Calculated properties

monoclinic Hf4Zr2CO2 (space group C2/m, no. 12) | DFT (LDA) (remark: doubtful: it includes the strain energy of another functional's geometry) | energy relative to the composition-weighted average of Zr6CO2 and Hf6CO2 in their P-31m forms -1.535 meV/atom